We ran r²SCAN+rVV10 on hexagonal W₂N₃ (space group P6₃/mmc) and found that its volume is 11.1 Å³ per atom.
When conduction electrons in trigonal GaGeAsSe (space group P3m1) is calculated with HSE06 + SOC, the S at carrier concentration 1e+18 cm⁻³ and T = 900 K is -658 μV K⁻¹, the S at carrier concentration 1e+19 cm⁻³ and T = 900 K is -468 μV K⁻¹, the S at carrier concentration 1e+20 cm⁻³ and T = 900 K is -278 μV K⁻¹ and the S at carrier concentration 1e+21 cm⁻³ and T = 900 K is -116 μV K⁻¹.
When rhombohedral BaCaMg₁₇ (space group R3m) is calculated with DFT (r2SCAN), the a-axis resistivity at 300 K is 28 μΩ-cm and the ρ (I ∥ c) at 300 K is 24 μΩ-cm.
We ran DFT (r2SCAN) on Pt2Te (space group P63/mmc) and found that its heat of formation is -0.19 eV per atom.
When orthorhombic ordered Hg₀.₇₅Cd₀.₂₅S (space group Pmn2₁) is calculated with r²SCAN+rVV10 (remark: may be too low, without LO-TO splitting), the phonon cutoff frequency is 296 cm⁻¹.
We ran DFT (r2SCAN) on tetragonal SrCu₂SiS₄ (space group I-42m) and found that its mass-specific isochoric heat capacity at 298 K is 0.480 J g⁻¹ K⁻¹.
When Mg3ZnO4 (space group P4/mmm) is calculated with DFT (r2SCAN), the mass-specific isochoric heat capacity at 298 K is 0.755 J g⁻¹ K⁻¹.
We ran HSE06 + SOC on electrons in MgCdGe2As4 (space group I-4) and found that its maximum power factor per unit relaxation time (PF/τ) at 300 K is 4.8 ×10¹⁰ W/(m K² s), its maximum power factor per unit relaxation time (PF/τ) at 600 K is 19 ×10¹⁰ W/(m K² s) and its maximum power factor per unit relaxation time (PF/τ) at 900 K is 44 ×10¹⁰ W/(m K² s).